Na2HgO2 (I4/mmm) (-3% biaxial strain in the (001) plane) was studied in r²SCAN, where its mean electron effective mass equals 0.61 m_e.